First-principles data

a ferroelectric Pca2_1 Hf0.5Zr0.5O2(001) film sandwiched between O-terminated RuO2(100) electrodes under short-circuit conditions (8 cation planes thick, ordered alloy, rutile RuO2 strained to fit the film, abrupt single-domain model, polarization counted from cubic fluorite, with 1 O removed for each outermost cation at its top interface, polarized away from the top interface, at the interface that the polarization points toward) was studied in r²SCAN+rVV10 (remark: not checked against measurements; an electrode reconstructed; the film reconstructed here), where its 2D density of Hf(film)···O(electrode) close contacts equals 5.0 per nm², its closest Hf(film)···O(electrode) contact equals 2.01 Å, its average Hf–O contact length (Hf in the film, O in the electrode) equals 2.08 Å, its 2D density of Hf(film)···Ru(electrode) close contacts equals 7.6 per nm², its closest Hf(film)···Ru(electrode) contact equals 2.68 Å and its average Hf–Ru contact length (Hf in the film, Ru in the electrode) equals 3.32 Å.